DFT results

## molybdenum(IV) sulfide, freestanding sheet, uniaxial ΔL/L0 = -0.8% along the in-plane direction orthogonal to a shortest lattice vector
GGA-PBE results
strain energy: 0.818 meV/atom
uniaxial stress (tension positive): -1.001 N/m

## NiPSe3 in R3, +1.5% biaxial strain in the (0001) plane
HSE results
magnetic moment: 0.00 μ_B/atom

## hexagonal ZnPbS2 in P-6m2
GGA-PBE results
directional harmonic mean hole mass ⟨1/mh*⟩⁻¹: 1.405 m_0

## B2Te5 in I4/m
GGA-PBE results
D_calc: 5.581 g/cm^3
⟨dNN⟩: 2.399 Å
length of lattice vector a: 7.981 Å
unit-cell parameter c: 6.162 Å
mean distance between the boron site and the 4 closest atoms: 2.289 Å